First-principles data

| formula | system | functional | remark | result |
|---|---|---|---|---|
| amorphous mixed oxide of indium, gallium and zinc in the atomic proportions 2:2:1 | Ga atom (bonded to 4 O at 1.83 to 1.92 Å), melt-quench model no. 7, without defects | LAK on r²SCAN geometries | such values missed their lab check; a learned potential made the glass | ⁷¹Ga C_Q 25.7 MHz |
| low-density amorphous structure of InGaZnO₄ at 4.75 grams per cubic centimetre | Ga atom (bonded to 4 O; 3.33 Å from the defect) at an O vacancy (charge +2; the missing O was bonded to 1 In and 2 Ga; nearest metals Ga at 1.9 Å, Ga at 2.0 Å, In at 2.4 Å, Ga at 3.3 Å and Ga at 3.5 Å) | LAK on r²SCAN geometries | such values missed their lab check; a learned potential made the glass | ⁷¹Ga C_Q 7.1 MHz |
| non-crystalline In-Ga oxide of metal composition In:Ga = 1:1 | Ga atom (bonded to 4 O; 3.54 Å from the defect) at an O vacancy (charge 0; the missing O was bonded to 2 In and 1 Ga; nearest metals In at 1.8 Å, In at 2.3 Å, Ga at 3.0 Å, Ga at 3.1 Å and Ga at 3.3 Å) | LAK on r²SCAN geometries | such values missed their lab check; a learned potential made the glass | ⁷¹Ga C_Q -17.7 MHz |
| glassy Ga₂O₃ | Ga atom (bonded to 4 O at 1.86 to 1.91 Å), melt-quench model no. 4, without defects | r²SCAN | such values missed their lab check; a learned potential made the glass; the sign means little, as η is near 1 | ⁷¹Ga C_Q 18.5 MHz; EFG tensor asymmetry 0.90 |
| amorphous mixed oxide of indium, gallium and zinc in the atomic proportions 4:2:3 | Ga atom (with a share of the trapped electrons; neighbours O at 1.87, 1.90 and 1.97 Å; nearest metal In at 2.65 Å; 1.51 Å from the defect) at an O vacancy (charge 0; the missing O was bonded to 1 In and 2 Ga; nearest metals Ga at 1.5 Å, In at 1.7 Å, Ga at 2.9 Å, In at 3.0 Å and Zn at 3.2 Å) | r²SCAN | such values missed their lab check; a learned potential made the glass | ⁷¹Ga C_Q 23.7 MHz; EFG tensor asymmetry 0.82 |
| amorphous mixed oxide of indium, gallium and zinc in the atomic proportions 2:1:2 | Ga atom (bonded to 4 O; 2.69 Å from the defect) at interstitial H (charge -1; as a hydroxyl; nearest metals Zn at 2.5 Å, In at 2.7 Å, Ga at 2.7 Å, Ga at 2.9 Å and Ga at 3.0 Å) | r²SCAN | such values missed their lab check; a learned potential made the glass; it may ionize in a larger cell; metals trap two of the electrons, and in HSE06 such forms are almost never as stable as charge +1; includes a lasting rearrangement of the glass | ⁷¹Ga C_Q -17.0 MHz; EFG tensor asymmetry 0.78 |
| amorphous Ga-Zn oxide (Ga:Zn = 5:1) | Ga atom (bonded to 5 O; 3.97 Å from the defect) at interstitial H (charge -1; as H on metal; nearest metals Ga at 1.7 Å, Ga at 2.0 Å, Ga at 2.2 Å, Ga at 2.7 Å and Ga at 2.9 Å) | LAK on r²SCAN geometries | such values missed their lab check; a learned potential made the glass; usually not the lowest form at this charge | ⁷¹Ga C_Q 20.2 MHz |
| amorphous mixed oxide of indium, gallium and zinc in the atomic proportions 3:2:1 | Ga atom (bonded to 4 O; 3.85 Å from the defect) at interstitial H (charge +1; as a hydroxyl; nearest metals In at 2.6 Å, Ga at 2.6 Å, In at 2.8 Å, In at 3.1 Å and In at 3.1 Å) | r²SCAN | such values missed their lab check; a learned potential made the glass; includes a lasting rearrangement of the glass | ⁷¹Ga C_Q 31.8 MHz; EFG tensor asymmetry 0.44 |